crystal & system & method & remark & closest nonbonded contact between adsorbate Br and surface N [Å] & maximum adsorption-induced Br–H bond length change [Å] \\
\hline
GaN(10-10) with one NH2 on each top Ga and one H on each top N, with adsorbed HBr & 1.01 intact molecules per nm² & r2SCAN+rVV10 & at best metastable, as a reacted form is lower in r2SCAN+rVV10 & 3.10 & 0.011 \\